With ωB97X-D3(BJ), we obtain for an intermediate in the gas-phase exchange of ligands between Ti(CH$_3$)Br$_3$ and Al(CH$_3$)$_3$ to give Ti(CH$_3$)$_2$Br$_2$ and Al(CH$_3$)$_2$Br (singlet state, after bond formation but before bond cleavage) an entropy at 298 K and 1 bar relative to the separated reactants of -194.8 J/(mol K), a Ti-Al distance (additional bond between the two reactants) of 2.66 Å, a Ti-Al Mayer bond order (additional bond between the two reactants) of 0.23, a Ti-C distance (additional bond between the two reactants) of 2.55 Å, a Ti-C Mayer bond order (additional bond between the two reactants) of 0.39 and a total Hirshfeld charge on the first reactant's atoms of -0.10 e. Calculations on gaseous Fe(cod)⁺ (quartet, cation of: (1,5-cyclooctadiene)iron) with ωB97X-D3(BJ) yield a zero-point energy of 4.988 eV.